At the r²SCAN+U level, LuCuO3 in Pnma shows a calculated density of 8.76 g/cm³ and a signed distance to the hull of all other phases (positive above) of 72 meV atom⁻¹. According to r2SCAN, Tl2GeO3 in Cmc21 has a calculated density of 7.80 g/cm³, a signed distance to the hull of all other phases (positive above) of 22 meV atom⁻¹ and an E_coh of 4.08 eV atom⁻¹.